Computed values

Boltzmann equation in r2SCAN+U run on NiHfF6 in R-3 (remark: without scattering by spins) finished: ratio of the best direction's lattice thermal conductivity to the worst's at 300 K by the Boltzmann equation in r2SCAN+U = 1.44, lattice thermal conductivity in its worst direction at 300 K by the Boltzmann equation in r2SCAN+U = 3.95 W/(m K), mean lattice thermal conductivity at 300 K by the Boltzmann equation in r2SCAN+U = 4.53 W/(m K), mean lattice thermal conductivity in r2SCAN+U at 300 K in grains of 20 nm = 2.7 W/(m K)
Boltzmann equation in r2SCAN+U run on copper(II) chromate in P1̄, No. 2 (remark: without scattering by spins) finished: ratio of the best direction's lattice thermal conductivity to the worst's at 300 K by the Boltzmann equation in r2SCAN+U = 3.86, lattice thermal conductivity in its worst direction at 300 K by the Boltzmann equation in r2SCAN+U = 1.74 W/(m K), mean lattice thermal conductivity at 300 K by the Boltzmann equation in r2SCAN+U = 4.43 W/(m K), mean lattice thermal conductivity in r2SCAN+U at 300 K in grains of 50 nm = 2.9 W/(m K)
Boltzmann equation in r2SCAN+U run on copper chromite in I4₁/amd, No. 141 (remark: without scattering by spins) finished: ratio of the best direction's lattice thermal conductivity to the worst's at 300 K by the Boltzmann equation in r2SCAN+U = 1.09, lattice thermal conductivity in its worst direction at 300 K by the Boltzmann equation in r2SCAN+U = 6.14 W/(m K), mean lattice thermal conductivity at 300 K by the Boltzmann equation in r2SCAN+U = 6.49 W/(m K), mean lattice thermal conductivity in r2SCAN+U at 300 K in grains of 20 nm = 3.26 W/(m K)
Boltzmann equation in r2SCAN+U run on schafarzikite-type NiSb₂O₄ (remark: without scattering by spins) finished: ratio of the best direction's lattice thermal conductivity to the worst's at 300 K by the Boltzmann equation in r2SCAN+U = 1.46, lattice thermal conductivity in its worst direction at 300 K by the Boltzmann equation in r2SCAN+U = 2.95 W/(m K), mean lattice thermal conductivity at 300 K by the Boltzmann equation in r2SCAN+U = 3.40 W/(m K), mean lattice thermal conductivity in r2SCAN+U at 300 K in grains of 20 nm = 1.83 W/(m K)
Boltzmann equation in r2SCAN+U run on BaLaSmCuO₅ in Cmmm, No. 65 (remark: without scattering by spins) finished: ratio of the best direction's lattice thermal conductivity to the worst's at 300 K by the Boltzmann equation in r2SCAN+U = 1.27, lattice thermal conductivity in its worst direction at 300 K by the Boltzmann equation in r2SCAN+U = 2.74 W/(m K), mean lattice thermal conductivity in r2SCAN+U at 300 K = 3.05 W/(m K)
Boltzmann equation in r2SCAN+U run on Ca₃Mn₂O₇ in Cmc2₁, No. 36 (remark: without scattering by spins) finished: ratio of the best direction's lattice thermal conductivity to the worst's at 300 K by the Boltzmann equation in r2SCAN+U = 1.14, lattice thermal conductivity in its worst direction at 300 K by the Boltzmann equation in r2SCAN+U = 4.35 W/(m K), mean lattice thermal conductivity at 300 K by the Boltzmann equation in r2SCAN+U = 4.65 W/(m K), mean lattice thermal conductivity in r2SCAN+U at 300 K in grains of 20 nm = 2.39 W/(m K)
Boltzmann equation in r2SCAN+U run on CaCu₃O₄ in Pm3̄n, No. 223 (remark: without scattering by spins) finished: ratio of the best direction's lattice thermal conductivity to the worst's at 300 K by the Boltzmann equation in r2SCAN+U = 1.00, lattice thermal conductivity in its worst direction at 300 K by the Boltzmann equation in r2SCAN+U = 17.40 W/(m K), mean lattice thermal conductivity in r2SCAN+U at 300 K = 17.4 W/(m K)
Boltzmann equation in r2SCAN+U run on CuMnO₂ in C2/m, No. 12 (remark: without scattering by spins) finished: ratio of the best direction's lattice thermal conductivity to the worst's at 300 K by the Boltzmann equation in r2SCAN+U = 2.93, lattice thermal conductivity in its worst direction at 300 K by the Boltzmann equation in r2SCAN+U = 10.40 W/(m K), mean lattice thermal conductivity at 300 K by the Boltzmann equation in r2SCAN+U = 23.19 W/(m K), mean lattice thermal conductivity in r2SCAN+U at 300 K in grains of 20 nm = 7.45 W/(m K)
Boltzmann equation in r2SCAN+U run on Ca₂V₃O₈ in C2/m, No. 12 (remark: without scattering by spins) finished: ratio of the best direction's lattice thermal conductivity to the worst's at 300 K by the Boltzmann equation in r2SCAN+U = 1.16, lattice thermal conductivity in its worst direction at 300 K by the Boltzmann equation in r2SCAN+U = 5.49 W/(m K), mean lattice thermal conductivity at 300 K by the Boltzmann equation in r2SCAN+U = 5.79 W/(m K)
Boltzmann equation in r2SCAN+U run on K₂CoV₂O₇ in P4̄2₁m, No. 113 (remark: without scattering by spins) finished: ratio of the best direction's lattice thermal conductivity to the worst's at 300 K by the Boltzmann equation in r2SCAN+U = 1.98, lattice thermal conductivity in its worst direction at 300 K by the Boltzmann equation in r2SCAN+U = 0.60 W/(m K), mean lattice thermal conductivity in r2SCAN+U at 300 K = 1.00 W/(m K)
Boltzmann equation in r2SCAN+U run on CaCu₂O₃ in Cmmm, No. 65 (remark: without scattering by spins) finished: ratio of the best direction's lattice thermal conductivity to the worst's at 300 K by the Boltzmann equation in r2SCAN+U = 2.07, lattice thermal conductivity in its worst direction at 300 K by the Boltzmann equation in r2SCAN+U = 4.48 W/(m K), mean lattice thermal conductivity in r2SCAN+U at 300 K = 6.92 W/(m K)
Boltzmann equation in r2SCAN+U run on MgV2O5 in Cmcm (remark: without scattering by spins) finished: ratio of the best direction's lattice thermal conductivity to the worst's at 300 K by the Boltzmann equation in r2SCAN+U = 1.50, lattice thermal conductivity in its worst direction at 300 K by the Boltzmann equation in r2SCAN+U = 4.82 W/(m K), mean lattice thermal conductivity in r2SCAN+U at 300 K = 6.30 W/(m K)
Boltzmann equation in r2SCAN+U run on γ-copper molybdate (remark: without scattering by spins) finished: ratio of the best direction's lattice thermal conductivity to the worst's at 300 K by the Boltzmann equation in r2SCAN+U = 3.00, lattice thermal conductivity in its worst direction at 300 K by the Boltzmann equation in r2SCAN+U = 1.33 W/(m K), mean lattice thermal conductivity in r2SCAN+U at 300 K = 3.01 W/(m K)
Boltzmann equation in r2SCAN+U run on GeVO₄ in I4₁md, No. 109 (remark: without scattering by spins) finished: ratio of the best direction's lattice thermal conductivity to the worst's at 300 K by the Boltzmann equation in r2SCAN+U = 1.28, lattice thermal conductivity in its worst direction at 300 K by the Boltzmann equation in r2SCAN+U = 17.19 W/(m K), mean lattice thermal conductivity in r2SCAN+U at 300 K = 18.82 W/(m K)
Boltzmann equation in r2SCAN+U run on CuCd2(PO4)2 in P-1 (remark: without scattering by spins) finished: ratio of the best direction's lattice thermal conductivity to the worst's at 300 K by the Boltzmann equation in r2SCAN+U = 1.37, lattice thermal conductivity in its worst direction at 300 K by the Boltzmann equation in r2SCAN+U = 3.21 W/(m K), mean lattice thermal conductivity at 300 K by the Boltzmann equation in r2SCAN+U = 3.89 W/(m K), mean lattice thermal conductivity in r2SCAN+U at 300 K in grains of 50 nm = 2.3 W/(m K)
Boltzmann equation in r2SCAN+U run on NbVO₄ in C2/m, No. 12 (remark: without scattering by spins) finished: ratio of the best direction's lattice thermal conductivity to the worst's at 300 K by the Boltzmann equation in r2SCAN+U = 1.57, lattice thermal conductivity in its worst direction at 300 K by the Boltzmann equation in r2SCAN+U = 6.97 W/(m K), mean lattice thermal conductivity in r2SCAN+U at 300 K = 8.79 W/(m K)
Boltzmann equation in r2SCAN+U run on Ca₂Cu(PO₄)₂ in P1̄, No. 2 (remark: without scattering by spins) finished: ratio of the best direction's lattice thermal conductivity to the worst's at 300 K by the Boltzmann equation in r2SCAN+U = 1.53, lattice thermal conductivity in its worst direction at 300 K by the Boltzmann equation in r2SCAN+U = 1.28 W/(m K), mean lattice thermal conductivity in r2SCAN+U at 300 K = 1.60 W/(m K)
Boltzmann equation in r2SCAN+U run on Ni₃Mo₂O₈(TeO₃) in C2/m, No. 12 (remark: without scattering by spins) finished: ratio of the best direction's lattice thermal conductivity to the worst's at 300 K by the Boltzmann equation in r2SCAN+U = 1.44, lattice thermal conductivity in its worst direction at 300 K by the Boltzmann equation in r2SCAN+U = 3.86 W/(m K), mean lattice thermal conductivity in r2SCAN+U at 300 K = 4.77 W/(m K)